Computed values

We ran GGA-PBEsol on TlGeN2 [P63/mmc] (at 3 GPa) and found that its change in volume is -5.072 %.
We ran GGA-PBE on HgPbSe2 [R-3m] (P = 6 GPa) and found that its change in volume is -9.037 %.
We ran PBE+D3(BJ) on CdSnMgO3 [P4mm] (at 2 GPa) and found that its change in volume is -3.282 %.
We ran r2SCAN meta-GGA on Ge2SeTe [P4/mmm] (P = 2 GPa) and found that its change in volume is -3.210 %.
When Si6C5Ge [P3m1] (P = 4.5 GPa) is calculated with rev-vdW-DF2, the change in volume is -3.142 %.
When strontium zirconium selenide [P6_3/mmc] (P = 2 GPa) is calculated with r2SCAN meta-GGA, the change in volume is -4.329 %.
When Cu2Ag2PF [P4mm] (P = 15 GPa) is calculated with DFT-LDA, the change in volume is -14.81 %.
We ran GGA-PBEsol on KCsGe2Cl6 [P4/mmm] (P = 3 GPa) and found that its change in volume is -7.747 %.
When hafnium zirconate [P-4m2] (P = 9 GPa) is calculated with GGA-PBEsol, the change in volume is -4.100 %.
We ran rev-vdW-DF2 on ZnSn3O4 [R3m] (P = 1 GPa) and found that its change in volume is -1.796 %.
When TiZrBa2O6 [P4/mmm] (P = 12 GPa) is calculated with GGA-PBEsol, the change in volume is -5.949 %.
When LiInO [P4_222] (P = 6 GPa) is calculated with GGA-PBE, the change in volume is -9.802 %.